According to rev-vdW-DF2, the reaction NiCl2* + H* → NiCl* + HCl* on Ni-terminated δ-Ni2Si(100) (axes b < a < c) (remark: the saddle has no imaginary mode on a rigid slab) has a r(Ni···Cl) of the scissile bond in the transition structure of 4.22 Å, a Cl–H distance in the transition state, forming bond of 1.47 Å, a net Bader charge on the adsorbate in the activated complex of -0.59 e and a ΔZPE‡ (forward) of -0.05 eV.
At the r2SCAN+rVV10 level, Al-substituted polar orthorhombic Hf0.5Zr0.5O2 with Al on 6.25% of cation sites and 1.56% of the O sites vacant to compensate it ((111) film with εxx = εyy = -2% in the film plane, one quasirandom Hf15Zr15Al2O63 supercell, monodomain, index 1 for the long axis, index 3 for the polarization direction relative to fluorite) (remark: the polar phase is strongly distorted) shows a clamped-ion contribution to the piezoelectric constant e33 of 0.46 C m⁻², an e33^int of -1.56 C m⁻² and a C33 (clamped-ion) of 478 GPa.
According to scalar-relativistic r2SCAN, the B + S system (two neutral atoms in free space) (lowest-lying state found, unrestricted orbitals) has a net number of unpaired electrons at 0.7 Å of 1, a net number of unpaired electrons at 0.8 Å of 1, a net number of unpaired electrons at 0.9 Å of 1, a net number of unpaired electrons at 1 Å of 1, a net number of unpaired electrons at 1.1 Å of 1 and a net number of unpaired electrons at 1.2 Å of 1.
According to a collision-limit estimate on r2SCAN-D4//PBE0-D3(BJ), the gas-phase reaction WCl5(NEt2) → WCl5 + NEt2 (remark: not checked against measurements; spin-orbit coupling is treated only roughly) has a log10 k∞ (s⁻¹), upper bound, 200 °C of -2.3, a log10 k∞ (s⁻¹), upper bound, 300 °C of 1.5 and a log10 k∞ (s⁻¹), upper bound, 400 °C of 4.3.
According to r2SCAN with HSE06 band edges, Cl on O's site in cubic SrTiO3 (space group Pm-3m) (with the pure elements as reservoirs) (remark: not converged with the cell's size; not checked against measurements) has a defect formation energy at mid-gap of 2.23 eV and an energetically most favorable charge state, Fermi level halfway between VBM and CBM of 1 e.
At the r2SCAN-D4//ωB97X-D3(BJ) level, gaseous Cu(nacnac)(CO) (name: carbonyl(N,N'-dimethyl-2,4-pentanediiminato)copper) (remark: not checked against measurements) shows an ionization energy without geometry relaxation of 6.76 eV and an adiabatic ionization energy of 6.73 eV.
According to LAK with a full core hole on r2SCAN geometries, an O atom (neighbours Ga at 1.82 Å (which has 4 O), Zn at 2.02 Å (5 O), In at 2.08 Å (5 O); 2.38 Å from the defect) at an O vacancy (charge +2; the missing O was bonded to 1 In and 2 Ga; nearest metals In at 2.3 Å, Ga at 2.5 Å, Zn at 2.9 Å, Ga at 3.1 Å and Ga at 3.5 Å) in low-density a-InGaZnO4 (ρ = 5.53 g/cm³) (smeared by 1 eV, energy axis anchored to the peak position measured for ZnO) (remark: such values missed their lab check; a learned potential made the glass) has an onset energy of the oxygen K-edge NEXAFS spectrum at the 0.25 Mb level of 531.75 eV, a center of gravity of the O K-edge absorption from 528 to 548 eV of 538.11 eV, an energy of the 1st of 2 peaks in the oxygen K-edge X-ray absorption spectrum of 533.8 eV and a photon energy of O K-edge absorption peak 2 of 2 of 537.2 eV.
At the HSE06 + a hydrogenic model with r2SCAN's band mass level, a copper interstitial in ordered InAs0.25P0.75 (space group P-43m) (ordered alloy) (remark: a lower state may be missing; less sure for a partly filled d or f shell; this method missed its lab check) shows a (+/0) charge transition level above the VBM of 1.15 eV and a (+/0) charge transition level below the CBM of 0.00 eV.
According to optB88-vdW//rev-vdW-DF2, the reaction SiClI2* → SiClI* + I* on Si-terminated TiSi(210) (axes b < c < a) (remark: the same calculation in rev-vdW-DF2 missed its lab check; no saddle, as the path falls straight to the products; the top lies below the separated reactants or products) has a barrier along the proposed path, relative to the adsorbed reactant of -0.10 eV.
At the DFT (r2SCAN) level, lanthanum and niobium co-doped tetragonal-phase HfO2 (P42/nmc), at 3.12% and 3.12% of cation sites, respectively (stress-free, Hf30LaNbO64 SQS supercell, one configuration) (remark: the same calculation in r2SCAN+rVV10 missed its lab check; the tetragonal cell is distorted, and is tetragonal only on average) shows a ⟨ε^S⟩, static relative permittivity of 30.9, a minimum principal value of the static relative permittivity tensor at fixed strain of 18.3, an intermediate principal static dielectric constant at constant strain of 36.9 and a largest principal static dielectric constant at fixed strain of 37.6.
According to optB88-vdW//rev-vdW-DF2, CH3CHO* dissociation to CH3CO* + H* on the NiSi(111) surface exposing both Ni and Si (remark: the same calculation in rev-vdW-DF2 missed its lab check) has an energy barrier for the surface reaction from the adsorbed initial state of 0.79 eV and a transition-state level on the energy profile, with the gas-phase reactant as zero of -1.28 eV.
At the B2GP-PLYP-D3(BJ)//ωB97X-D3(BJ) level, the dissociative attachment process e + TaF3Cl → F⁻ + TaF2Cl in the gas phase (remark: not checked against measurements) shows a 0 K thermochemical threshold energy of 2.41 eV.
At the r2SCAN+rVV10 level, one NO molecule in fluorosilicate glass (SiOF) with 7% F (modelled as Si36F8O68) (at one cell's lowest site, centred 3 Å from the nearest atom of the undisturbed glass, closest contact N to O 3.03 Å) (remark: not checked against measurements; the glass is a bond-switching model; the search can miss sites where the gas takes an electron or reacts) shows a ΔE_sol (free gas → dissolved state, negative if exothermic) of -0.34 eV and a ZPE term in the dissolution energy of 0.03 eV.
At the scalar-relativistic r2SCAN level, an isolated pair of neutral Si and Fe atoms (lowest electronic state found, relative to the separate atoms) (remark: not checked against measurements) shows an interaction energy at a separation of 0.5 Å of 736.8 eV, an interaction energy at a separation of 0.6 Å of 427.3 eV, an interaction energy at a separation of 0.7 Å of 260.2 eV, an interaction energy at a separation of 0.8 Å of 155.5 eV, an interaction energy at a separation of 0.9 Å of 91.87 eV and an interaction energy at a separation of 1 Å of 54.85 eV.
According to transition-state theory on r2SCAN+rVV10, the reaction Hf(NMe2)4 → Hf(NMe2)3* + NMe2* (Hf(NMe2)4 = tetrakis(dimethylamido)hafnium) at a full inhibitor layer of 1,3-dimethylimidazol-2-ylidene (bound by IMe → C5H7N2* + ½ H2; 3.4 per nm²) on bare Cu(111) (1.48 nm² cell, gas at 10 Pa) (remark: not checked against measurements; from a constrained structure, not a true saddle; the inhibitors move aside, over an unknown barrier; with estimated vibrations) has a log10 of the first-order pre-exponential factor for reaction of the adsorbed species in s⁻¹ at 250 °C of 9.9 and a log10 of the first-order rate constant for reaction of the adsorbed species, in s⁻¹, at 250 °C of -26.0.
According to DFT (r2SCAN), an O atom (bonded to 2 In and 2 Zn; 2.85 Å from the defect) at an O vacancy holding one H (charge -1; as H on metal; the missing O was bonded to 1 In and 2 Zn; nearest metals Zn at 1.8 Å, Zn at 2.0 Å, In at 2.2 Å, In at 3.2 Å and Zn at 3.3 Å) in amorphous In-Zn mixed oxide with a molar In-to-Zn ratio of 1:2 (remark: not checked against measurements; a learned potential made the glass; it may ionize in a larger cell; metals trap two of the electrons, and in HSE06 such forms are almost never as stable as charge +1; without the cell's charged background, about 0.2 eV higher per unit of positive charge; with the core hole its sign may differ) has an O 1s XPS binding energy shift (initial-state approximation) referenced to the mean of all O sites in the defect-free film of -0.19 eV and a change in the atom's initial-state O 1s binding energy on introducing the defect of -0.28 eV.